DFT results

[PBEsol] B2 CoHf (space group Pm-3m) (remark: not the ground state): magnetization M = 0.2 μB per atom
[rSCAN] cubic GaW3 (space group Pm-3n): DOS within ~0.2 eV of EF = 0.360 states/eV per atom
[r²SCAN+rVV10] orthorhombic ordered Ti0.5Hf0.5B (space group Amm2): mean atomic volume = 12 Å³ per atom
[HSE06] VWCN (space group Pmn21): calculated band gap = 0.0 eV